## InGaSe₃ (Cmc2₁, orthorhombic)
r²SCAN+rVV10 results
mh* (∥ b): 0.46 m_0
hole effective mass along a: 0.95 m_0
effective mass of holes in the c direction: 2.0 m_0

## Sr2FeMoO6 (C2/m)
r²SCAN+U results
Fe 3d PDOS per atom integrated over occupied states: 5.7
Fe 3d-band center vs. EF (occupied states): -6.97 eV
Mo 4d PDOS per atom integrated over occupied states: 3.5
Mo 4d-band center vs. EF (occupied states): -5.55 eV
O 2p PDOS per atom integrated over occupied states: 5.1
O 2p-band center vs. EF (occupied states): -4.20 eV

## KNOF₂ (Pnma, orthorhombic)
HSE06 results
calculated smallest direct gap: 5.14 eV
calculated SOC-corrected band gap: 5.10 eV

## BaMg₂GaGe (I4mm, tetragonal)
r²SCAN results
barium 5d density of states at the Fermi energy per eV per barium atom: 0.34
gallium 4s density of states at the Fermi energy per eV per gallium atom: 0.018
gallium 4p density of states at the Fermi energy per eV per gallium atom: 0.69
germanium 4s density of states at the Fermi energy per eV per germanium atom: 0.018
germanium 4p density of states at the Fermi energy per eV per germanium atom: 0.25

## PaSe₂S (P2₁/m, monoclinic)
r²SCAN+rVV10 results
mean Pa Bader volume: 18.9 Å³
mean Se Bader volume: 27.9 Å³
mean S Bader volume: 23.0 Å³

## HfPt₃Al (C2/m, monoclinic)
r²SCAN results
(ρλ)_max (worst transport axis): 30.3 ×10⁻¹⁶ Ω m²

## CuNiO2 (P63/mmc)
r²SCAN+U results
μ_0M_s: 0.28 T
spin polarization at the Fermi level: 100 %

## La₈Sb₃Te₄Se (R-3m, rhombohedral)
r²SCAN+rVV10 results
antimony electric field gradient (Vzz): -1.25 ×10²¹ V/m²
η of the EFG at Sb: 0.81
magnitude of e²qQ/h at the Sb site: 16.4 MHz
highest ν_NQR(Sb): 4.46 MHz
selenium electric field gradient (Vzz): 1.07 ×10²¹ V/m²
η of the EFG at Se: 0.00